DFT (LDA) gives Ge2ZrTiO6 in P4/mmm a ΔEf of -2.3 eV/atom.
revPBE predicts that Nb3Mo3PtAl in R3 has a ΔEf of -0.3 eV/atom.
DFT (LDA) predicts that KScSTe in R3m has a ΔEf of -1.6 eV/atom.
DFT (PBEsol) predicts that CaPt5 in P6/mmm has a ΔEf of -0.5 eV/atom.